- aqueous Si-H bond oxidation of an edge SiH-H on a Si₁₀ cluster model of H-terminated Si(100), by H2O2 (with HF), one-step oxidation mechanism, with 3 additional explicit waters, etchant as a preformed complex at 1 M: ωB97M-V/SMD//B3LYP-D4 (remark: this method missed its lab check) gas-phase electronic part of the Gibbs energy barrier at 25 °C 86.3 kJ/mol, continuum solvation part of the Gibbs energy barrier at 25 °C 2.7 kJ/mol, zero-point part of the Gibbs energy barrier at 25 °C -3.9 kJ/mol, thermal enthalpy part of the Gibbs energy barrier at 25 °C 1.0 kJ/mol, entropic (-TΔS) part of the Gibbs energy barrier at 25 °C 52.0 kJ/mol
- aqueous-phase Ge–O bond cleavage by H2O in the Ge(OH)3-OSiH3 model cluster for the oxide of SiGe, no further explicit waters, etchant at 1 mol/L, direct path with no adduct: ωB97M-V/SMD//B3LYP-D4 (remark: this method missed its lab check) gas-phase electronic part of the Gibbs energy barrier at 25 °C 52.9 kJ/mol, continuum solvation part of the Gibbs energy barrier at 25 °C 21.7 kJ/mol, zero-point part of the Gibbs energy barrier at 25 °C 1.5 kJ/mol, thermal enthalpy part of the Gibbs energy barrier at 25 °C -4.7 kJ/mol, entropic (-TΔS) part of the Gibbs energy barrier at 25 °C 35.0 kJ/mol
- Si–N scission reaction between F⁻ and a water-solvated silicon nitride cluster (SiF3-N(SiH3)2), 1 M etchant, 4 more waters treated explicitly, associative channel: ωB97M-V/SMD//B3LYP-D4 (remark: this method missed its lab check; ωB97M-V's Si-N barriers are far below those from measured etch rates) gas-phase electronic part of the Gibbs energy barrier at 25 °C 146.0 kJ/mol, continuum solvation part of the Gibbs energy barrier at 25 °C -93.4 kJ/mol, zero-point part of the Gibbs energy barrier at 25 °C -8.8 kJ/mol, thermal enthalpy part of the Gibbs energy barrier at 25 °C -7.6 kJ/mol, entropic (-TΔS) part of the Gibbs energy barrier at 25 °C 18.7 kJ/mol
- rupture of the Sn–N bond of SnF3-NHSn(OH)3 (a molecular model of the oxidised surface of tin nitride) by the OH⁻ anion in water, 1 M etchant, +3 explicit H2O, hydrolytic cleavage: ωB97M-V/SMD//B3LYP-D4 (remark: this method missed its lab check; rough, as its top isn't a saddle; the metal has fewer neighbors than in many solids, so may react far more easily than its film; the metal may hold too few waters; ωB97M-V's barriers on metals are below measured ones; forms with a further bridge, which can be much lower, were left out) gas-phase electronic part of the Gibbs energy barrier at 25 °C 63.3 kJ/mol, continuum solvation part of the Gibbs energy barrier at 25 °C 31.7 kJ/mol, zero-point part of the Gibbs energy barrier at 25 °C -1.6 kJ/mol, thermal enthalpy part of the Gibbs energy barrier at 25 °C 0.9 kJ/mol, entropic (-TΔS) part of the Gibbs energy barrier at 25 °C -2.8 kJ/mol
- Zn-O bond cleavage in Zn(OH)(H2O)2-OZn(OH)(H2O)2 (a cluster model for In, Ga, Zn or Sn oxides such as IGZO or ITO) by aqueous HBr, 3 additional explicit water molecules, 1 M preassociated etchant, incoming ligand binds to the metal first: ωB97M-V/SMD//B3LYP-D4 (remark: this method missed its lab check; the metal has fewer neighbors than in many solids, so may react far more easily than its film; the metal may hold too few waters; ωB97M-V's barriers on metals are below measured ones; forms with a further bridge, which can be much lower, were left out) gas-phase electronic part of the Gibbs energy barrier at 25 °C -1.5 kJ/mol, continuum solvation part of the Gibbs energy barrier at 25 °C 43.6 kJ/mol, zero-point part of the Gibbs energy barrier at 25 °C 0.5 kJ/mol, thermal enthalpy part of the Gibbs energy barrier at 25 °C -3.9 kJ/mol, entropic (-TΔS) part of the Gibbs energy barrier at 25 °C 6.2 kJ/mol
- In(OH)2(H2O)-AsH2 + H2O2 reaction in water (In–As bond oxidation, cluster model of InAs), 1 M etchant, +6 explicit H2O, multi-step oxidation: ωB97M-V/SMD//B3LYP-D4 (remark: this method missed its lab check; probably too high, as this functional overestimates saddles with a long O-O bond; the metal has fewer neighbors than in many solids, so may react far more easily than its film; the metal may hold too few waters; ωB97M-V's barriers on metals are below measured ones) gas-phase electronic part of the Gibbs energy barrier at 25 °C 123.5 kJ/mol, continuum solvation part of the Gibbs energy barrier at 25 °C -0.2 kJ/mol, zero-point part of the Gibbs energy barrier at 25 °C -4.2 kJ/mol, thermal enthalpy part of the Gibbs energy barrier at 25 °C -1.2 kJ/mol, entropic (-TΔS) part of the Gibbs energy barrier at 25 °C 4.5 kJ/mol
- Si-O hydrolysis step in acidic wet etching of SiO2 (modeled by the Si(OH)3-OSi(OH)2F cluster) with aqueous H3O⁺, 1 M etchant, 3 more waters treated explicitly, associative channel: ωB97M-V/SMD//B3LYP-D4 (remark: this method missed its lab check; a structure keeps a stray imaginary mode; probably too high, as the hydronium must stay beside the bond) gas-phase electronic part of the Gibbs energy barrier at 25 °C 28.0 kJ/mol, continuum solvation part of the Gibbs energy barrier at 25 °C -9.1 kJ/mol, zero-point part of the Gibbs energy barrier at 25 °C 7.5 kJ/mol, thermal enthalpy part of the Gibbs energy barrier at 25 °C -6.6 kJ/mol, entropic (-TΔS) part of the Gibbs energy barrier at 25 °C 69.0 kJ/mol
- Si-Si cleavage reaction between F⁻(aq) and the Si(OH)3-SiH2F cluster model of silicon, 1 M etchant, 3 more waters treated explicitly, associative channel: ωB97M-V/SMD//B3LYP-D4 (remark: this method missed its lab check) gas-phase electronic part of the Gibbs energy barrier at 25 °C -127.7 kJ/mol, continuum solvation part of the Gibbs energy barrier at 25 °C 106.2 kJ/mol, zero-point part of the Gibbs energy barrier at 25 °C 10.1 kJ/mol, thermal enthalpy part of the Gibbs energy barrier at 25 °C -2.4 kJ/mol, entropic (-TΔS) part of the Gibbs energy barrier at 25 °C 57.8 kJ/mol
- the aqueous cleavage of the Si-N bond of SiH(OH)2-NHSiH3 (a cluster model of silicon nitride) by HO2⁻ (keeping its O-O bond), 3 further explicit waters, etchant at 1 mol/L, associative path: ωB97M-V/SMD//B3LYP-D4 (remark: this method missed its lab check; ωB97M-V's Si-N barriers are far below those from measured etch rates) gas-phase electronic part of the Gibbs energy barrier at 25 °C 41.2 kJ/mol, continuum solvation part of the Gibbs energy barrier at 25 °C -6.2 kJ/mol, zero-point part of the Gibbs energy barrier at 25 °C -5.1 kJ/mol, thermal enthalpy part of the Gibbs energy barrier at 25 °C -3.8 kJ/mol, entropic (-TΔS) part of the Gibbs energy barrier at 25 °C 10.0 kJ/mol
- aqueous cleavage of the Si-O bond of Si-OH at a corner of the cube Si8O12, whose other corners bear H (a cluster model of SiO2) by OH⁻, 1 M etchant, 3 more waters treated explicitly, associative channel: ωB97M-V/SMD//B3LYP-D4 (remark: this method missed its lab check) gas-phase electronic part of the Gibbs energy barrier at 25 °C 44.0 kJ/mol, continuum solvation part of the Gibbs energy barrier at 25 °C 20.8 kJ/mol, zero-point part of the Gibbs energy barrier at 25 °C -3.6 kJ/mol, thermal enthalpy part of the Gibbs energy barrier at 25 °C -3.1 kJ/mol, entropic (-TΔS) part of the Gibbs energy barrier at 25 °C 7.1 kJ/mol
- cleavage of the Ge–Ge bond in the Ge cluster model Ge(GeH3)(OH)2-GeH3 by aqueous HF2⁻, 2 additional explicit water molecules, 1 M etchant, direct pathway without adduct formation: ωB97M-V/SMD//B3LYP-D4 (remark: this method missed its lab check; ωB97M-V's barriers for Ge and SiGe are far above those from measured etch rates) gas-phase electronic part of the Gibbs energy barrier at 25 °C -12.6 kJ/mol, continuum solvation part of the Gibbs energy barrier at 25 °C 97.8 kJ/mol, zero-point part of the Gibbs energy barrier at 25 °C -10.2 kJ/mol, thermal enthalpy part of the Gibbs energy barrier at 25 °C 0.3 kJ/mol, entropic (-TΔS) part of the Gibbs energy barrier at 25 °C 49.4 kJ/mol
- Si-Ge bond breaking by HF2⁻(aq) in SiGe modeled as a SiH2(GeH3)-GeH3 cluster, no further explicit solvent waters, etchant at 1 M, associative pathway: ωB97M-V/SMD//B3LYP-D4 (remark: this method missed its lab check; with so few waters the barrier may be far off; ωB97M-V's barriers for Ge and SiGe are far above those from measured etch rates) gas-phase electronic part of the Gibbs energy barrier at 25 °C -91.9 kJ/mol, continuum solvation part of the Gibbs energy barrier at 25 °C 117.9 kJ/mol, zero-point part of the Gibbs energy barrier at 25 °C 2.0 kJ/mol, thermal enthalpy part of the Gibbs energy barrier at 25 °C 4.0 kJ/mol, entropic (-TΔS) part of the Gibbs energy barrier at 25 °C 30.2 kJ/mol
- Ge-H bond cleavage in GeH(SiH3)2-H, a SiGe cluster model, by aqueous HF with H3O⁺, direct reaction with 1 M pre-associated etchant without forming an adduct, 3 extra explicit solvent waters: ωB97M-V/SMD//B3LYP-D4 (remark: this method missed its lab check; ωB97M-V's barriers for Ge and SiGe are far above those from measured etch rates) gas-phase electronic part of the Gibbs energy barrier at 25 °C 70.3 kJ/mol, continuum solvation part of the Gibbs energy barrier at 25 °C 18.4 kJ/mol, zero-point part of the Gibbs energy barrier at 25 °C -0.2 kJ/mol, thermal enthalpy part of the Gibbs energy barrier at 25 °C 3.1 kJ/mol, entropic (-TΔS) part of the Gibbs energy barrier at 25 °C 46.2 kJ/mol
- Si(SiH3)3–Cl + NH3 reaction in water (Si–Cl cleavage, cluster model of Si following a halogen etch), 1 M etchant, 3 more waters treated explicitly, associative channel: ωB97M-V/SMD//B3LYP-D4 (remark: this method missed its lab check; rough, as its top isn't a saddle) gas-phase electronic part of the Gibbs energy barrier at 25 °C 59.7 kJ/mol, continuum solvation part of the Gibbs energy barrier at 25 °C -91.4 kJ/mol, zero-point part of the Gibbs energy barrier at 25 °C 13.5 kJ/mol, thermal enthalpy part of the Gibbs energy barrier at 25 °C -3.2 kJ/mol
- aqueous cleavage of the Si-F bond of Si(OSiH3)3-F (a cluster model of fluorinated SiO2) by OH⁻, 1 M etchant, 3 more waters treated explicitly, associative channel: ωB97M-V/SMD//B3LYP-D4 (remark: this method missed its lab check; rough, as its top isn't a saddle) gas-phase electronic part of the Gibbs energy barrier at 25 °C -108.3 kJ/mol, continuum solvation part of the Gibbs energy barrier at 25 °C 66.2 kJ/mol, zero-point part of the Gibbs energy barrier at 25 °C 15.6 kJ/mol, thermal enthalpy part of the Gibbs energy barrier at 25 °C -5.8 kJ/mol, entropic (-TΔS) part of the Gibbs energy barrier at 25 °C 71.7 kJ/mol
- aqueous-phase hydrolysis of the Ga-O linkage by water in the GaCl2(H2O)-OGa(OH)2(H2O) cluster representing Ga2O3, hydrolysis in pure water, 3 additional explicit water molecules: ωB97M-V/SMD//B3LYP-D4 (remark: this method missed its lab check; the metal has fewer neighbors than in many solids, so may react far more easily than its film; the metal may hold too few waters; ωB97M-V's barriers on metals are below measured ones; forms with a further bridge, which can be much lower, were left out) gas-phase electronic part of the Gibbs energy barrier at 25 °C 68.2 kJ/mol, continuum solvation part of the Gibbs energy barrier at 25 °C -48.5 kJ/mol, zero-point part of the Gibbs energy barrier at 25 °C 2.3 kJ/mol, thermal enthalpy part of the Gibbs energy barrier at 25 °C -3.8 kJ/mol, entropic (-TΔS) part of the Gibbs energy barrier at 25 °C 9.8 kJ/mol